DFT results

Calculations on LiLa2YTa2O8F4 (space group P-1) with r2SCAN yield a density of 6.57 g/cm³, an energy above competing phases of 20 meV/atom and a cohesive energy of 6.79 eV/atom.

Measurements on NbGe2 (CrSi2 type, P6222) find a density of 8.2 g/cm³ (x-ray density). Calculations on NbGe2 (space group Cccm) with r2SCAN yield a density of 8.13 g/cm³, an energy above competing phases of 87 meV/atom, a cohesive energy of 4.97 eV/atom and a states at Fermi level of 0.49 per eV per atom.